Calculated properties

Calculations on rhombohedral GaAl4N2As3 in R3m, #160 with r²SCAN yield a lowest optical phonon at the zone centre (negative if imaginary) of 51.99 cm⁻¹.
Calculations on In4AlP3Sb2 in Imm2 (at 8 GPa) with r²SCAN yield a lowest optical phonon at the zone centre (negative if imaginary) of 14.34 cm⁻¹.